Computed values

- Ag₂₈O₉ (silver oxide) in P4̄2m, No. 111: DFT-r2SCAN D_calc 8.15 g/cc, decomposition energy ΔE_d (compound minus competing phases) 35 meV/atom, cohesive energy 2.95 eV/atom, Fermi-level density of states 0.06 per eV per atom